Simulation summary

At the RPBE at r2SCAN's lattice level, the silicon-hydrogen pair (Si_C–Hᵢ) in 4H-carborundum (4H polytype, charge -1, Cs symmetry) shows a bond length H-Si (the shortest at the defect) of 1.575 Å.